[rev-vdW-DF2] Sb3SeS2 (space group P1): ΔH_mix relative to SbSe (Imm2) and SbS (Imm2) = 4.981 meV/atom